First-principles data

With r²SCAN, we obtain for a Ta3Ru8Al3Sn2(321) slab (space group Pm-3m) a surface energy of 2.7 J/m2.
Calculations on a La3Sc2Hf5N10(100) slab (space group C2/m) with r²SCAN yield a surface energy of 1.0 J/m2.
Calculations on a Ni2Mn2Th5N9(001) slab (space group I4/mmm) with r2SCAN+rVV10 yield a surface energy of 2.2 J/m2.
Calculations on the (10-17) surface of KTlO2 (space group R-3m) with r²SCAN yield a surface energy of 0.6 J/m2.
Calculations on a Hf2Zr5B4N4(0001) slab (space group R-3m) with r²SCAN yield a surface energy of 2.6 J/m2.
With r²SCAN, we obtain for a Na2W3S4(10-11) slab (space group R-3) (remark: perhaps lowered by a distortion) a surface energy of 0.7 J/m2.
With r2SCAN+rVV10, we obtain for an ordered SnTe0.25Se0.75(100) slab (space group P2_13) a surface energy of 0.4 J/m2.
Calculations on a GaSeBr(11-20) slab (space group R3m) with r2SCAN+rVV10 yield a surface energy of 0.4 J/m2.
With r²SCAN, we obtain for a Ti9O2N4(11-20) slab (space group P-3c1) a surface energy of 2.6 J/m2.
With r²SCAN, we obtain for a Sc3ZrN(0001) slab (space group R-3m) a surface energy of 1.3 J/m2.
Calculations on an ordered MnGe0.25Si0.75(11-23) slab (space group R3) with r²SCAN yield a surface energy of 1.6 J/m2.
Calculations on a PdPtBi2Sb2(001) slab (space group P2_1) with r²SCAN yield a surface energy of 0.6 J/m2.
Calculations on a MoPt5Si(113) slab (space group P4/mmm) with r²SCAN yield a surface energy of 1.7 J/m2.
Calculations on an Y9Co8Ga7(102) slab (space group Pm) with r²SCAN yield a surface energy of 1.1 J/m2.
Calculations on a CdB2O4(010) slab (space group Pccn) with r²SCAN yield a surface energy of 0.4 J/m2.
With r²SCAN, we obtain for a NbMnCo(101) slab (space group Imma) a surface energy of 2.6 J/m2.